[ωB97M-V/SMD//B3LYP-D4] intermediate in the aqueous cleavage of the B-O bond of [B(OH)3-OSiH3]⁻ (a cluster model of borosilicate glass) by F⁻, 3 further explicit waters, etchant at 1 mol/L, dissociative path; at this point: with the bond broken and nothing in its place (remark: continuum solvation is poor at so high a charge): IAO net charge q(B) of the central atom = 0.95 e, IAO charge on the leaving O = -1.04 e
[ωB97M-V/SMD//B3LYP-D4] intermediate in the aqueous cleavage of the B-O bond of [B(OH)3-OH]⁻ by HF, 3 further explicit waters, etchant at 1 mol/L, dissociative path; at this point: with the bond broken and nothing in its place: IAO net charge q(B) of the central atom = 0.96 e, IAO charge on the leaving O = -0.80 e
[ωB97M-V/SMD//B3LYP-D4] intermediate in the aqueous cleavage of the B-F bond of [B(OH)3-F]⁻ by water, 3 further explicit waters, in pure water, dissociative path; at this point: with the bond broken and nothing in its place: IAO net charge q(B) of the central atom = 0.96 e, IAO charge on the leaving F = -0.70 e